DFT results

Task: estimate the HSE result for Al2S2Se (Imm2, orthorhombic) (using the Ga2S2Se cell parameters).
Answer: calculated minimum direct energy gap 2.184 eV